DFT results

- amorphous InGaZnO4 (cooled at 270 K/ps), Zn atom (bonded to 5 O at 1.95 to 2.29 Å), defect-free, quenched sample 3: r²SCAN with semicore states (remark: such values missed their lab check; a learned potential made the glass; the sign means little, as η is near 1) C_Q (e²qQ/h) of ⁶⁷Zn 22.4 MHz
- the reaction NH3* + Cl* → NH2* + HCl* on Al-terminated γ-TiAl(110): RPBE//rev-vdW-DF2 (remark: not checked against measurements) reaction energy for separately adsorbed reactants and products 0.99 eV